Calculated properties

We ran r²SCAN on orthorhombic AlBa3 (Cmcm) and found that its partial DOS of Ba 5d states at E_F per eV and Ba atom is 0.56 and its partial DOS of Al 3p states at E_F per eV and Al atom is 0.69.
When BaZrZn4 (P6/mmm) is calculated with r²SCAN, the partial DOS of Ba 5d states at E_F per eV and Ba atom is 1.04, the partial DOS of Zr 4d states at E_F per eV and Zr atom is 1.13 and the partial DOS of Zn 3d states at E_F per eV and Zn atom is 0.011.
We ran r²SCAN on cubic Ag2La3Pd6 (Im-3m) and found that its partial DOS of La 5d states at E_F per eV and La atom is 0.28, its partial DOS of La 4f states at E_F per eV and La atom is 0.027, its partial DOS of Pd 4d states at E_F per eV and Pd atom is 0.050 and its partial DOS of Ag 4d states at E_F per eV and Ag atom is 0.024.
When monoclinic Ca3Ga2Ge4 (C2/m) is calculated with r²SCAN, the partial DOS of Ca 3d states at E_F per eV and Ca atom is 0.062, the partial DOS of Ga 4s states at E_F per eV and Ga atom is 0.029, the partial DOS of Ga 4p states at E_F per eV and Ga atom is 0.032, the partial DOS of Ge 4s states at E_F per eV and Ge atom is 0.011 and the partial DOS of Ge 4p states at E_F per eV and Ge atom is 0.076.
We ran r²SCAN on orthorhombic Mg8Pd2Sn (Imm2) and found that its partial DOS of Pd 4d states at E_F per eV and Pd atom is 0.078, its partial DOS of Sn 5s states at E_F per eV and Sn atom is 0.034 and its partial DOS of Sn 5p states at E_F per eV and Sn atom is 0.39.
When Mg4TaRh5 (P4/mmm) is calculated with r²SCAN, the partial DOS of Ta 5d states at E_F per eV and Ta atom is 0.48 and the partial DOS of Rh 4d states at E_F per eV and Rh atom is 0.43.
When orthorhombic LaPdPt (Cmcm) is calculated with r²SCAN, the partial DOS of La 5d states at E_F per eV and La atom is 0.41, the partial DOS of La 4f states at E_F per eV and La atom is 0.041, the partial DOS of Pd 4d states at E_F per eV and Pd atom is 0.070 and the partial DOS of Pt 5d states at E_F per eV and Pt atom is 0.12.
We ran r2SCAN+rVV10 on tetragonal BiInY (I4/mmm) and found that its partial DOS of Y 4d states at E_F per eV and Y atom is 0.56, its partial DOS of In 5s states at E_F per eV and In atom is 0.082, its partial DOS of In 5p states at E_F per eV and In atom is 0.35, its partial DOS of Bi 6s states at E_F per eV and Bi atom is 0.015 and its partial DOS of Bi 6p states at E_F per eV and Bi atom is 0.32.
We ran r²SCAN on orthorhombic Ge4Ir2La3Pt2 (Immm) and found that its partial DOS of La 5d states at E_F per eV and La atom is 0.79, its partial DOS of La 4f states at E_F per eV and La atom is 0.092, its partial DOS of Ir 5d states at E_F per eV and Ir atom is 0.30, its partial DOS of Pt 5d states at E_F per eV and Pt atom is 0.25, its partial DOS of Ge 4s states at E_F per eV and Ge atom is 0.021 and its partial DOS of Ge 4p states at E_F per eV and Ge atom is 0.43.
When rhombohedral ordered CuTe0.5S0.5 (R3m) is calculated with r²SCAN, the partial DOS of Cu 3d states at E_F per eV and Cu atom is 0.54, the partial DOS of Te 5s states at E_F per eV and Te atom is 0.016, the partial DOS of Te 5p states at E_F per eV and Te atom is 1.24 and the partial DOS of S 3p states at E_F per eV and S atom is 0.81.
When tetragonal Al2NbNi4Sc (P4/mmm) is calculated with r²SCAN, the partial DOS of Sc 3d states at E_F per eV and Sc atom is 0.48, the partial DOS of Nb 4d states at E_F per eV and Nb atom is 1.04, the partial DOS of Ni 3d states at E_F per eV and Ni atom is 0.71 and the partial DOS of Al 3p states at E_F per eV and Al atom is 0.33.
We ran r²SCAN on monoclinic AsC2Se3Y6 (C2/m) and found that its partial DOS of Y 4d states at E_F per eV and Y atom is 0.30, its partial DOS of C 2p states at E_F per eV and C atom is 0.045, its partial DOS of As 4s states at E_F per eV and As atom is 0.001, its partial DOS of As 4p states at E_F per eV and As atom is 0.055 and its partial DOS of Se 4p states at E_F per eV and Se atom is 0.037.